First-principles data

TiN(111), with a full layer of O in the places of the next N, and H on one O in three, reaction CoCp(CO)2 → Co(C5H5)(CO)* + CO (CoCp(CO)2 = dicarbonyl(cyclopentadienyl)cobalt), 0.93 nm² cell by r²SCAN+rVV10 (remark: a structure isn't fully relaxed) -> dTS(Co–O) of the bond formed in the reaction 2.09 Å, dTS(Co–C) of the bond cleaved in the reaction 2.41 Å, lower limit on the imaginary-mode wavenumber at the TS 106 1/cm